formula  symmetry  case  theory  remark  result
wurtzite GaN  P63mc  Ca on Ga's site next to P on N's site, net spin 1 μB at charge +2 and 0 μB at charge +1, in a metastable form at charge +1  HSE06 + one-dimensional multiphonon theory  it has rearranged away from the named sites; one charge is never the lowest (negative U); from an extrapolated curve; such values missed their lab check badly, and real capture can be far faster  direct multiphonon capture cross-section at 300 K (hole capture at charge +1) 1.2e-16 cm²; direct multiphonon capture cross-section at 150 K (hole capture at charge +1) 3e-17 cm²; direct multiphonon capture cross-section at 450 K (hole capture at charge +1) 2.2e-16 cm²; direct multiphonon capture coefficient at 300 K (hole capture at charge +1) 1.2e-09 cm³/s; activation energy of the capture cross-section near 300 K (hole capture at charge +1) 0.04 eV
amorphous GaZnO_x (Ga/Zn = 5/1)  -  Ga atom (bonded to 4 O; 3.65 Å from the defect) at interstitial H (charge +1; as a hydroxyl; nearest metals Ga at 2.3 Å, Zn at 2.3 Å, Ga at 2.7 Å, Ga at 3.0 Å and Ga at 3.6 Å)  r²SCAN  not checked against measurements; a learned potential made the glass; without the cell's charged background, about 0.2 eV higher per unit of positive charge; with the core hole its sign may differ  initial-state Ga 1s binding-energy shift (relative to its element's mean in the defect-free film) 0.24 eV; initial-state Ga 1s binding-energy shift (relative to the same atom without the defect) -0.01 eV
dimerized Si0.5Ge0.5(100)-(2×1) with all dimer atoms singly capped by hydrogen  -  etch step (*Ge)2(*SiH)Ge• + SF4(g) → (*Ge)2(*SiH)GeF + SF3(g) (the dangling bond taking F from SF4), simulation box with 1.22 nm² in-plane area  transition-state theory on r²SCAN+rVV10  this method missed its lab check on barriers; one random arrangement of the alloy; semilocal DFT tends to lower or remove radicals' barriers  log10 of the rate of crossing the barrier in s⁻¹ (from the gas at 1 Torr, per free site, 25 °C) 1.8; log10 of the rate of crossing the barrier in s⁻¹ (from the gas at 1 Torr, per free site, 250 °C) 1.8; log10 of the rate of crossing the barrier in s⁻¹ (from the gas at 1 Torr, per free site, 600 °C) 2.0; log10 of the rate constant of crossing the barrier in s⁻¹ (from the adsorbed state, 25 °C) 5.0; log10 of the rate constant of crossing the barrier in s⁻¹ (from the adsorbed state, 250 °C) 8.4; log10 of the rate constant of crossing the barrier in s⁻¹ (from the adsorbed state, 600 °C) 10.3
strontium-doped Hf0.5Zr0.5O2 in the polar Pca2_1 phase, Sr on 3.12% of cation sites with compensating V_O on 1.56% of O sites  -  (111) layer under equibiaxial strain of +1%, one Zr16Hf15SrO63 special quasi-random cell, domain-wall-free polarization reversal through the tetragonal phase  r²SCAN  not checked against measurements  switching barrier 45.9 meV per formula unit; energy of the reversed state relative to the start, with the dopants left in place 22.5 meV per formula unit; spontaneous polarization (half the charge switched along c) 44.5 μC/cm²
4H-SiC  P63mc  Sc on Si's site next to interstitial O, 4H polytype, charge -1, on the Si site with 4 C at 1.88 to 1.89 Å and the C site with 4 Si at 1.89 Å, atom: Sc with 1 O at 2.00 Å and 5 C at 2.12 to 2.90 Å, part of the defect  HSE06 ΔSCF on r²SCAN geometries  such values missed their lab check, which had only other elements  core-level Sc 2p binding-energy shift (relative to Sc on Si's site at charge -1) -0.31 eV
bare monoclinic HfO2(001)  -  surface Hf atom (bonded to 6 O; 0.9 Å below the adsorbate-free surface's top heavy atom) beside intact adsorbed Ru(EtCp)2, coverage 0.95 per nm²  HSE06 ΔSCF on r²SCAN+rVV10 geometries  its lab check passed, but had no case like this; the surface is metastable, as it has a lower form; partly dissociated, with a bond stretched by over 18%; its calibration, in a metal, may not carry over; a bond of the surface opens; less sure, as electrons probably drifted into a level that the hole pulls down; less sure for a transition metal in a compound  core-level Hf 4f7/2 binding energy (from the vacuum level of the adsorbate-free surface, calibrated to one measured line) 22.01 eV
(CH3)2NNH2* decomposition into N(CH3)2* and NH2* on the Ru(0001) surface carrying 0.6 cymene per nm²  -  1.59 nm² cell, cymene: p-cymene  RPBE//rev-vdW-DF2  -  activation barrier from the adsorbed reactant 0.27 eV
amorphous In-Ga-Zn oxide (In:Ga:Zn = 4:1:1)  -  O atom (bonded to 3 In and 1 Ga; 2.86 Å from the defect) at an O vacancy with one H 4.1 Å away (charge -1; as H on metal; the missing O was bonded to 3 In and 1 Ga; the metals nearest to the vacant site are In at 1.6 Å, In at 1.7 Å, In at 2.5 Å, In at 3.3 Å and In at 3.4 Å)  r²SCAN  such values missed their lab check; a learned potential made the glass; it may ionize in a larger cell; metals trap two of the electrons, and in HSE06 such forms are almost never as stable as charge +1  quadrupole coupling C_Q of ¹⁷O 2.29 MHz; field-gradient asymmetry η 0.34
Al(CH3)2F adsorbed on Al-terminated D023-ZrAl3(110)  -  -  rev-vdW-DF2  this method missed its lab check; some starts fell apart, so it may be short-lived  adsorption energy (negative if bound) -1.53 eV; formation energy (against Al(s), CH4(g), HF(g) and H2(g)) -1.63 eV
amorphous phase of In-Ga-Zn-O with 5:1:3 cation stoichiometry  -  In atom (neighbours O at 2.18, 2.19, 2.19, 2.21 and 2.23 Å; H at 1.96 Å; nearest metal In at 3.05 Å; 1.96 Å from the defect) at interstitial H (charge -1; as H on metal; nearest metals In at 2.0 Å, In at 2.0 Å, Zn at 2.6 Å, Zn at 3.0 Å and Ga at 3.2 Å)  LAK on r²SCAN geometries  such values missed their lab check, which had only other elements; a learned potential made the glass; usually not the lowest form at this charge  quadrupole coupling C_Q of ¹¹⁵In 112 MHz; field-gradient asymmetry η 0.77
CH3O adsorbate on Ir(211) precovered with acetylacetonate (acac) at an areal density of 1.6 nm⁻²  -  1.82 nm² cell, acac: acetylacetonate  RPBE//rev-vdW-DF2  the same calculation in rev-vdW-DF2 missed its lab check on clean surfaces; the layer has a lower arrangement that the search missed; the search may have missed a lower arrangement of the layer  formation energy (against CH4(g), H2O(g) and H2(g)) 1.11 eV
a Ga vacancy near the interface of HfO2 on GaAs(110)  -  3.3 Å into the GaAs from interface 2, the lower (110) face of GaAs against HfO2, at a site bonded to 4 As  TASK  one site in one model; a metastable level in HSE06; a broken-symmetry spin state; the same calculation in HSE06 missed its lab check  transition level above valence band of GaAs (-1/-2) 0.26 eV
penetration of atomic fluorine into the silicon-terminated (112) surface of tetragonal-phase MoSi2  -  4.8 F/nm² (4/cell), weakest-bound adatom, surface → subsurface (≤ 2.15 Å deep), most stable site of each, rest on the surface  rev-vdW-DF2  not checked against measurements; the highest saddle may be that of a move along the surface; the saddle leads to a state with a displaced host atom  overall barrier (without zero-point energy) 4.75 eV; zero-point correction to the barrier -0.02 eV
gas-phase dissociation Y(SMe)3⁺ → Y(SMe)2 + SMe⁺ (rearranged)  -  -  ωB97M-V//ωB97X-D3(BJ)  not checked against measurements  dissociation energy at 0 K 3.72 eV
reaction Al(Cp)* → Al* + (Cp)* on Al-terminated Ni2Al3(10-11)  -  -  harmonic transition-state theory on r²SCAN+rVV10//rev-vdW-DF2  the same calculation in rev-vdW-DF2 missed its lab check on barriers  log10 of the forward rate constant in s⁻¹ (200 °C) 9.4; log10 of the forward rate constant in s⁻¹ (300 °C) 9.9; log10 of the forward rate constant in s⁻¹ (400 °C) 10.2; log10 of the backward rate constant in s⁻¹ (300 °C, per site at unit coverages) 4.4; log10 of the reaction probability per collision from the gas (300 °C) 0.0
V_W at C11b WSi2(101) surfaces terminated by Si  -  unreconstructed, termination with the lowest surface energy  r²SCAN  not checked against measurements; its lowest form is Si vacancy plus Si on W's site; a lower form of the defect may exist; may depend on the cell's size; may not be converged with the cell's size; uses lower magnetic states in which it wasn't relaxed; this ideal face wouldn't be stable in equilibrium  effective formation energy (against the bulk, stoichiometric crystal at 300 °C) 1.16 eV
rutile TiO2  P42/mnm  Au on Ti's site, charge -3, atom: Ti with 6 O at 1.82 to 2.01 Å, 3.6 Å from the defect  r²SCAN  -  Bader charge of Ti (ground state) 2.29 e; change in the Bader charge of Ti (from the perfect crystal) -0.05 e
(-111)-oriented monoclinic ZrO2 after surface hydroxylation (4.5 × 10¹⁴ OH/cm² in bridging sites)  -  C atom (bonded to 2 O and C, and to O of the surface) of intact adsorbed CF3COOH, coverage 0.75 × 10¹⁴ cm⁻²  r²SCAN ΔSCF on r²SCAN+rVV10 geometries  its lab check passed, but had no case like this; at best metastable, as a reacted form is lower; a bond of the surface opens  core-level C 1s binding energy (from the vacuum level of the adsorbate-free surface, calibrated to one measured line) 294.15 eV
one substitutional Ir at a first-layer N site on TiN(100)  -  optimized geometry has Ir off its nominal site  r²SCAN+rVV10 on rescaled rev-vdW-DF2 geometries  the same calculation in rev-vdW-DF2 missed its lab check on pure metals; run without spin, though it may be magnetic  substitution energy (Ir taken from solid Ir, N returned to gaseous NH3 minus 3/2 H2) 2.71 eV; segregation energy (from the like site 4.3 Å deep, negative if this site is favored) -4.57 eV
the gas-phase protolysis Sc(N(CH3)2)3 + HCOOH → Sc(N(CH3)2)2(HCOO) + HN(CH3)2  -  -  ωB97X-D3(BJ)  -  Sc-N distance (reacting bond in the first reactant) 2.00 Å; Sc-N Mayer bond order (reacting bond in the first reactant) 0.88; Hirshfeld charge on the Sc in the first reactant 0.68 e; H-O distance (reacting bond in the second reactant) 0.97 Å; H-O Mayer bond order (reacting bond in the second reactant) 0.95
surface reaction Al(CH3)2ClI* → Al(CH3)2I* + Cl* over η2-CuAl(001) (Al/Cu termination, b < c < a setting)  -  -  optB88-vdW//rev-vdW-DF2  the same calculation in rev-vdW-DF2 missed its lab check  activation barrier from the adsorbed reactant 0.65 eV
the aqueous conversion of [NbO(C10H13N2O8)(H2O)] (distorted pentagonal bipyramidal, singlet, ligand bound by 2 amine N and 3 carboxyl O, protonated at carboxyl O) to [Nb(C10H12N2O8)(OH)(H2O)] (square antiprismatic, singlet, ligand bound by 2 amine N and 4 carboxyl O)  -  balanced by liquid water; ligand, in any protonation state: ethylenediaminetetraacetate  LC-ωPBE-D3(BJ)/SMD//B3LYP-D4 with no outer waters  not checked against measurements  standard Gibbs energy change at 25 °C 7.1 kJ/mol
hydrolysis of the Si–Cl bond in Si(SiH3)3–Cl (a cluster model of halogen-etched silicon) in aqueous solution  -  pure water, 2 explicit water molecules added, via the associative pathway  PBE0-D3(BJ)/SMD//B3LYP-D4  this method missed its lab check  Gibbs energy barrier at 25 °C (largest rise from the reactants or any minimum reached first) 31.5 kJ/mol; log10 of the Eyring rate per bond in s⁻¹ (25 °C, in pure water) 7.3
reaction Al(iPr-amd)Cl* → AlCl* + iPr-amd* on Al-terminated NiAl(100)  -  iPr-amd: N,N'-diisopropylacetamidinate  harmonic transition-state theory on rev-vdW-DF2  this method missed its lab check on barriers; DFT didn't follow the whole path  log10 of the forward rate constant in s⁻¹ (200 °C) 2.9; log10 of the forward rate constant in s⁻¹ (300 °C) 4.7; log10 of the forward rate constant in s⁻¹ (400 °C) 6.0; log10 of the backward rate constant in s⁻¹ (300 °C, per site at unit coverages) 0.5